Computed values

Compound & Case & Theory & Remark & Result \\
\hline
missing O atom near the interface of SiO2 with 4H-SiC(11-20) & 3.2 Å into the amorphous SiO2 from interface 1, total charge 0, reaction: Si-Si + H2 → Si-H + H-Si & r²SCAN & one path at one site in one model; may include a change elsewhere in the stack; not checked against measurements & initial-state energy relative to the isolated neutral site and gas-phase H2 0.02 eV; apparent activation energy relative to the separated neutral site and gas-phase H2 2.65 eV; E_FS relative to neutral site + H2(g) -0.05 eV \\
non-defect Si-O bond near the interface of a-SiO2 covered by a-Al2O3 & 0.4 Å into the amorphous Al2O3 from interface 1, total charge 0, reaction: Si-O + H2 → Si-H + H-O & r²SCAN & one path at one site in one model; not checked against measurements & initial-state energy relative to the isolated neutral site and gas-phase H2 0.05 eV; E_FS relative to neutral site + H2(g) 0.88 eV \\
near-interface O vacancy in the Al-doped HfO2/SiO2/Si(001) gate stack & 0.2 Å into the amorphous HfO2 from interface 3, the second interface of SiO2 with HfO2, total charge 0, reaction: the O vacancy + H2 → 2 H on its cations & HISS & one path at one site in one model; not checked against measurements & initial-state energy relative to the isolated neutral site and gas-phase H2 -0.03 eV; apparent activation energy relative to the separated neutral site and gas-phase H2 0.39 eV; E_FS relative to neutral site + H2(g) -0.10 eV \\
O vacancy in the vicinity of the a-SiO2/a-HfO2 interface (model no. 2) & 1.2 Å into the amorphous SiO2 from interface 1, total charge 0, reaction: Si-Si + H2 → Si-H + H-Si & RPBE & one path at one site in one model; an end point may not be fully relaxed; may include a change elsewhere in the stack; not checked against measurements & initial-state energy relative to the isolated neutral site and gas-phase H2 0.09 eV; apparent activation energy relative to the separated neutral site and gas-phase H2 2.71 eV \\
unbroken Si-O bond near the HfO2-on-Si(001) interface & 0.4 Å into the Si from interface 1, the upper (001) face of Si against HfO2, total charge 0, reaction: Si-O + H2 → Si-H + H-O & HISS & one path at one site in one model; not checked against measurements & initial-state energy relative to the isolated neutral site and gas-phase H2 0.42 eV; apparent activation energy relative to the separated neutral site and gas-phase H2 2.69 eV; E_FS relative to neutral site + H2(g) 2.49 eV \\